First-principles data

Within r2SCAN + Boltzmann transport, fcc Cu(100) with 7.8 H atoms per nm², deposited at random and annealed (mean of 2 samples, 102 Å² surface cell) (remark: this method missed its lab check; the samples are probably one ordered structure) is found to have a diffuse scattering fraction 1 - p (0 for specular scattering) of 0.730 and a one surface's contribution to (ρ − ρ0)d in a thick film of 8.33 μΩ cm nm.